Compound  Space group  Case  Method  Remark  Result
intermetallic NbCu2 (11-20)  P6/mmm  slab thickness = 8.5 Å  HSE06  -  calculated VBM–CBM gap 0.00 eV
Ti2Mo5  R-3m  (0001) surface, 19.1 Å film  rMS-RPBEl  -  vacuum work function 3.81 eV
intermetallic CaMn4Al8  Immm  neutral Ca antisite on the Al site (12-fold site), 26-atom cell, μ_i = μ_i(pure element)  LAK  doubtful: it includes the strain energy of another functional's geometry  defect formation enthalpy ΔH_f 0.10 eV
intermetallic Ti2In  Cmcm  Ga at the In position, 1 out of 12  r2SCAN+SOC  doubtful: it includes the strain energy of another functional's geometry  ΔE_sub -0.40 eV
TiSi3C4  P3m1  P at the C position (site 4 of 8), P doping level: 12.5%  rSCAN  doubtful  total spin moment per cell 0.014 μ_B; largest local spin magnetic moment μ_spin 0.106 μ_B
Hf6Zr2N  Fm-3m  Mo substituting for Hf, 1 in 24  r²SCAN  -  electronic DOS in a window of about ±0.4 eV centered on the Fermi energy 1.011 states/eV per atom
MnPt3O6 (manganese platinum oxide)  Cmmm  neutral missing O atom (4-fold site), cell size N_atoms = 30  AM05  not the ground state  total spin moment per cell 13 μ_B; largest local spin magnetic moment μ_spin 4.404 μ_B
V3Ni2  I4/mmm  (110) surface, 3.5 Å film  BLYP  -  vacuum work function 3.39 eV